Calculated properties

Q: What does r2SCAN give for an In atom (bonded to 4 O and 1 H; to 5 O without the defect; 1.87 Å from the defect) at an O vacancy holding one H (charge +1; as H on metal; the missing O was bonded to 2 In and 2 Zn; nearest metals Zn at 1.8 Å, In at 2.2 Å, In at 2.4 Å, Zn at 2.6 Å and Zn at 3.0 Å) in amorphous In-Zn oxide (In:Zn = 1:3) (remark: not checked against measurements; a learned potential made the glass; without the cell's charged background, about 0.2 eV higher per unit of positive charge; with the core hole its sign may differ)?
A: The initial-state In 1s binding-energy shift (relative to its element's mean in the defect-free film) is 0.33 eV and the initial-state In 1s binding-energy shift (relative to the same atom without the defect) is 0.37 eV.

Q: What does RPBE//r2SCAN+rVV10 give for the reaction SiMe3(OMe) → SiMe3* + OMe* (SiMe3(OMe) = methoxytrimethylsilane) on clean (100) surface of TiN (1.16 nm² cell) (remark: not checked against measurements; the path is probably at a poor site)?
A: The reaction energy (from the separated reactants to the adsorbed products) is 1.23 eV.

Q: What does r2SCAN ΔSCF give for a complex of Cl on the O site and a F interstitial in monoclinic ZrO2 (charge 0, on the O site with 3 Zr at 2.05 to 2.16 Å, atom: Cl with 4 Zr at 2.48 to 2.90 Å, 1 F at 2.54 Å and 9 O at 2.55 to 3.02 Å, part of the defect) (remark: such values missed their lab check, which had only other elements)?
A: The core-level Cl 2p binding-energy shift (relative to Cl on O's site at charge +1) is -0.51 eV, the initial-state part of the Cl 2p shift (relative to Cl on O's site at charge +1) is -0.45 eV and the final-state (screening) part of the Cl 2p shift (relative to Cl on O's site at charge +1) is -0.06 eV.

Task: estimate the r2SCAN+rVV10 result for the etch step (*Ge)2(*GeH)SiH + F2(g) → (*Ge)(*GeH)SiHF + *GeF (F2 breaking the Si-Ge back bond) on (2×1) Si0.5Ge0.5(100) with one hydrogen atom chemisorbed on each atom of the surface dimers (at the Si that starts bonded to H at 1.49, Ge at 2.38, Ge at 2.39 and Ge at 2.45 Å, whose 2.39 Å bond breaks, 1.22 nm² cell) (remark: not checked against measurements; one random arrangement of the alloy).
Answer: reaction energy (from the separated reactants to the product) -6.36 eV